Computed values

Ba₂Cu₃LuO₆ (P4/mmm) by r2SCAN => net magnetic moment μ 0.0 μB per atom
Al₂Mg₉Pt₄Rh₆ (I4/mmm) by r2SCAN => volume per atom 15 Å3/atom
BNaOTe (Cmc2₁) by r2SCAN+rVV10 => ρ 3.30 g/cc, energy above the convex hull of competing phases 185 meV per atom, cohesion energy 4.52 eV/atom
Ga₃Re (Cmcm) by r2SCAN => net magnetic moment μ 0.0 μB per atom